InGa2Al3P6 (No. 25) by DFT-PBEsol => volume 21.1 Å3/atom
PbCdBr2I2 (C2/m) by MACE-MPA-0+D3(BJ) (machine-learned potential) => volume 35.4 Å3/atom
Sc4Sb3Se (Pm-3m) by TPSS => volume 24.2 Å3/atom
NiPtAu8 (No. 83) by DFT-PBEsol => volume 16.1 Å3/atom